{"compound": "SnSSe", "space_group": "P6_3mc", "system": "two-dimensional (2D) nanosheet, layer number N = 1", "method": "MS2", "theoretical smallest direct gap [eV]": 1.690}